Simulation summary

rhombohedral LiSn3Sb(PO4)6 [R3, No. 146] / r²SCAN / mean Bader charge (Li) 0.94 e / mean Bader charge (Sn) 2.78 e / mean Bader charge (Sb) 3.29 e / mean Bader charge (P) 3.92 e / mean Bader charge (O) -1.50 e
orthorhombic Ba3AlP3 [Cmce, No. 64] / r²SCAN+rVV10 shifted to the HSE06 gap / theoretical onset above band gap 0.14 eV / onset of direct absorption at 10 per μm 2.12 eV / direct absorption at 589 nm 9.4 per μm / efficiency of an ideal solar cell 0.5 μm thick by direct absorption 27.6 %
tetragonal Ni5Pd4 [I4/mmm, No. 139] / r²SCAN / states at the Fermi level per eV per atom of its element (Ni 3d) 1.45 / states at the Fermi level per eV per atom of its element (Pd 4d) 0.52
Co3GeSb5 [P2/m] / r²SCAN / electrons per atom (filled shells, Sb 5s) 1.7 / band centre from the Fermi level (filled shells, Sb 5s) -9.61 eV / electrons per atom (filled shells, Sb 5p) 3.3 / band centre from the Fermi level (filled shells, Sb 5p) -3.57 eV